DFT results

MnCoPtNi (Pmmm), (001)-plane biaxial strain: +0.75%; HSE06; volume 13.8 Å³ per atom
TeBr3 (Cm); HSE06+D3 (remark: without LO-TO splitting); top optical phonon 238 cm⁻¹
HfNbSnS6 (R3); LDA; theoretical band gap 0.00 eV
Cu2GaBTe4 (I-4), -1% [100] uniaxial strain; PBEsol; energy relative to the unstrained cell 0.452 meV/atom; uniaxial stress, positive in tension -0.602 GPa
Cd3HgSe2STe (Cm); HSE03; bulk modulus 48 GPa
CsRb2K3TeS2Se3 (P1); PBEsol; bulk modulus 16 GPa
Ge3S5Se (R3); r²SCAN+rVV10; lowest optical phonon at the zone centre (negative if imaginary) 102.6 cm⁻¹
ZnLaAg2 (R-3m); r²SCAN; bulk modulus 66 GPa